## Rh4GaSb (space group No. 63)
DFT-r2SCAN results
Im ε_inter at ħω = 3 eV: 13
Im ε_inter at ħω = 5 eV: 8.0

## Hf3MnIr2 (space group No. 123)
DFT-r2SCAN results
Im ε_inter at ħω = 3 eV: 18
Im ε_inter at ħω = 5 eV: 13